First-principles data

diamond cubic Si, Ca at an interstitial site, M_tot = 1 μ_B at q = +1, M_tot = 2 μ_B at q = 0 by DD-r2SCAN (remark: the spin is unsure; depends on the cell's size; such values missed their lab check) → emission width at 0 K (electron capture at charge +1) 0.04 eV, emission width at 0 K (hole capture at charge 0) 0.06 eV
InGaZnO₄ in No. 10, Hg on the Ga site, no cation disorder, net spin moment per supercell 0 μB in charge state +1 and 1 μB in charge state 0 by DD-r2SCAN (remark: a lower electronic state was found; such values missed their lab check) → emission width at 0 K (electron capture at charge +1) 0.51 eV
monoclinic HfO₂, Hg on the Hf site, M_tot = 1 μ_B at q = +1, M_tot = 0 μ_B at q = 0 by DD-r2SCAN (remark: such values missed their lab check) → emission width at 0 K (electron capture at charge +1) 0.46 eV
diamond-cubic Ge, substitutional Au, M_tot = 0 μ_B at q = -1, M_tot = 1 μ_B at q = -2 by HISS (remark: the spin is unsure; such values missed their lab check) → emission width at 0 K (electron capture at charge -1) 0.08 eV, emission width at 0 K (hole capture at charge -2) 0.08 eV
beta-Si₃N₄, Mn on the Si site, M_tot = 2 μ_B at q = +1, M_tot = 3 μ_B at q = 0 by DD-r2SCAN (remark: such values missed their lab check) → emission width at 0 K (electron capture at charge +1) 0.64 eV
monoclinic Ga₂O₃, Li on the Ga site, at the Ga site with 4 O neighbors (average distance 1.84 Å), spin moment 3 μB in the +1 charge state and 2 μB in the 0 charge state, with the 0 charge state in a metastable structure by hybrid DFT (HSE06) (remark: the spin is unsure; such values missed their lab check) → emission width at 0 K (electron capture at charge +1) 0.43 eV
wurtzite GaN in P63mc, As on N's site next to interstitial H, net spin 1 μB at charge 0 and 0 μB at charge -1, in a metastable form at charge 0 by DFT (r2SCAN) (remark: one charge is never the lowest (negative U); such values missed their lab check) → emission width at 0 K (hole capture at charge -1) 0.33 eV
4H-SiC, Ta at an interstitial site, M_tot = 1 μ_B at q = 0, M_tot = 0 μ_B at q = -1 by HISS (remark: such values missed their lab check) → emission width at 0 K (hole capture at charge -1) 0.41 eV